{"compound": "Cd2 Mn1 Te3", "space_group": "I-4m2, tetragonal", "method": "the RPA on the spins' coupling (on r2SCAN+U's orbitals)", "RPA energy gain of ferromagnetic over antiparallel alignment [meV per magnetic atom]": -23, "RPA superexchange coupling across one anion [meV]": -5.6}
{"compound": "Ni1 O4 Se1", "space_group": "Cmcm, orthorhombic", "method": "the RPA on the spins' coupling (on r2SCAN+U's orbitals)", "RPA energy gain of ferromagnetic over antiparallel alignment [meV per magnetic atom]": -8}
{"compound": "Fe1 O1", "space_group": "C2/c, monoclinic", "method": "the RPA on the spins' coupling (on r2SCAN+U's orbitals)", "RPA energy gain of ferromagnetic over antiparallel alignment [meV per magnetic atom]": -22}
{"compound": "CoH6C4O6", "space_group": "P21/c, monoclinic", "method": "the RPA on the spins' coupling (on r2SCAN+U's orbitals)", "remark": "too small to rank the orders", "RPA energy gain of ferromagnetic over antiparallel alignment [meV per magnetic atom]": -4}
{"compound": "Mn1 O11 P4", "space_group": "P-1, triclinic", "method": "the RPA on the spins' coupling (on r2SCAN+U's orbitals)", "remark": "too small to rank the orders", "RPA energy gain of ferromagnetic over antiparallel alignment [meV per magnetic atom]": 0.0}
{"compound": "Ni1 O3 Te1", "space_group": "Pnma, orthorhombic", "method": "the RPA on the spins' coupling (on r2SCAN+U's orbitals)", "RPA energy gain of ferromagnetic over antiparallel alignment [meV per magnetic atom]": -23}
{"compound": "zinc-blende CoO", "method": "the RPA on the spins' coupling (on r2SCAN+U's orbitals)", "RPA energy gain of ferromagnetic over antiparallel alignment [meV per magnetic atom]": -102, "RPA superexchange coupling across one anion [meV]": -12.7}
{"compound": "Cu1 Fe1 O3", "space_group": "R-3, rhombohedral", "method": "the RPA on the spins' coupling (on r2SCAN+U's orbitals)", "RPA energy gain of ferromagnetic over antiparallel alignment [meV per magnetic atom]": -260}
{"compound": "O5 Si1 V2", "space_group": "I41/amd, tetragonal", "method": "the RPA on the spins' coupling (on r2SCAN+U's orbitals)", "RPA energy gain of ferromagnetic over antiparallel alignment [meV per magnetic atom]": -125}
{"compound": "Mg3 Ni1 O4", "space_group": "Pm-3m, cubic", "method": "the RPA on the spins' coupling (on r2SCAN+U's orbitals)", "RPA energy gain of ferromagnetic over antiparallel alignment [meV per magnetic atom]": -135, "RPA superexchange coupling across one anion [meV]": -22.5}
{"compound": "O4 Ti1 V2", "space_group": "Fd-3m, cubic", "method": "the RPA on the spins' coupling (on r2SCAN+U's orbitals)", "RPA energy gain of ferromagnetic over antiparallel alignment [meV per magnetic atom]": -205}
{"compound": "Ca5 O6 V1", "space_group": "C2/m, monoclinic", "method": "the RPA on the spins' coupling (on r2SCAN+U's orbitals)", "RPA energy gain of ferromagnetic over antiparallel alignment [meV per magnetic atom]": -39}
{"compound": "cryolite-type Na3CuF6", "space_group": "P21/c, monoclinic", "method": "the RPA on the spins' coupling (on r2SCAN+U's orbitals)", "remark": "too small to rank the orders", "RPA energy gain of ferromagnetic over antiparallel alignment [meV per magnetic atom]": 1}
{"compound": "Ba1 Ni1 O5 Sm2", "space_group": "Immm, orthorhombic", "method": "the RPA on the spins' coupling (on r2SCAN+U's orbitals)", "RPA energy gain of ferromagnetic over antiparallel alignment [meV per magnetic atom]": -54, "RPA superexchange coupling across one anion [meV]": -26.9}
{"compound": "F6 Li3 V1", "space_group": "Pna21, orthorhombic", "method": "the RPA on the spins' coupling (on r2SCAN+U's orbitals)", "remark": "too small to rank the orders", "RPA energy gain of ferromagnetic over antiparallel alignment [meV per magnetic atom]": 0.0}
{"compound": "Fe2(C2O4)(HPO4)2·2H2O", "space_group": "P-1, triclinic", "method": "the RPA on the spins' coupling (on r2SCAN+U's orbitals)", "RPA energy gain of ferromagnetic over antiparallel alignment [meV per magnetic atom]": -8}
{"compound": "Fe2 Li1 Na1 O12 Si4", "space_group": "C2, monoclinic", "method": "the RPA on the spins' coupling (on r2SCAN+U's orbitals)", "remark": "too small to rank the orders", "RPA energy gain of ferromagnetic over antiparallel alignment [meV per magnetic atom]": -4}
{"compound": "F6 K4 Mn1", "space_group": "R-3c, rhombohedral", "method": "the RPA on the spins' coupling (on r2SCAN+U's orbitals)", "remark": "too small to rank the orders", "RPA energy gain of ferromagnetic over antiparallel alignment [meV per magnetic atom]": 0.0}
{"compound": "RbCrF6", "space_group": "R-3", "method": "the RPA on the spins' coupling (on r2SCAN+U's orbitals)", "remark": "too small to rank the orders", "RPA energy gain of ferromagnetic over antiparallel alignment [meV per magnetic atom]": 0.0}
{"compound": "betaII-Li2FeSiO4", "method": "the RPA on the spins' coupling (on r2SCAN+U's orbitals)", "remark": "too small to rank the orders", "RPA energy gain of ferromagnetic over antiparallel alignment [meV per magnetic atom]": -4}
{"compound": "Ge1 I6 Mn2", "space_group": "P-31m, trigonal", "method": "the RPA on the spins' coupling (on r2SCAN+U's orbitals)", "remark": "too small to rank the orders", "RPA energy gain of ferromagnetic over antiparallel alignment [meV per magnetic atom]": -1}
{"compound": "O8 Si2 V3", "space_group": "Cmce, orthorhombic", "method": "the RPA on the spins' coupling (on r2SCAN+U's orbitals)", "RPA energy gain of ferromagnetic over antiparallel alignment [meV per magnetic atom]": -110}
{"compound": "Ca1 O10 P2 V2", "space_group": "Fdd2, orthorhombic", "method": "the RPA on the spins' coupling (on r2SCAN+U's orbitals)", "remark": "too small to rank the orders", "RPA energy gain of ferromagnetic over antiparallel alignment [meV per magnetic atom]": 0.0}
{"compound": "Ba2MnTeO6", "space_group": "Fm-3m", "method": "the RPA on the spins' coupling (on r2SCAN+U's orbitals)", "RPA energy gain of ferromagnetic over antiparallel alignment [meV per magnetic atom]": -18}
{"compound": "H10 N4 Ni1 O8 S2", "space_group": "P-1, triclinic", "method": "the RPA on the spins' coupling (on r2SCAN+U's orbitals)", "remark": "too small to rank the orders", "RPA energy gain of ferromagnetic over antiparallel alignment [meV per magnetic atom]": -1}